First-principles data

Formula & Case & Functional & Remark & Preferred charge state with E$_F$ at the top of the valence band of orthorhombic HfO$_2$ [e] & Favoured charge state with the Fermi level at the conduction band edge of orthorhombic HfO$_2$ [e] \\
\hline
V_O near the interface of orthorhombic HfO$_2$ with its (100) face on amorphous Al$_2$O$_3$ & 1.0 Å deep in the a-Al$_2$O$_3$ layer measured from interface 2, bonded to 2 Al and 1 Hf & HSE06 hybrid DFT & one site in one model; shallow levels aren't counted; a lower structure may be missing & 2 & 0.00 \\
interstitial O near the orthorhombic HfO$_2$(100)/amorphous SiO$_2$ interface & 5.6 Å into the orthorhombic HfO2 from interface 2, bonded to 3 Hf + 1 O at charge 0, bonded to 3 Hf at charge -2 & HISS & one site in one model; shallow levels aren't counted & 0.00 & -2 \\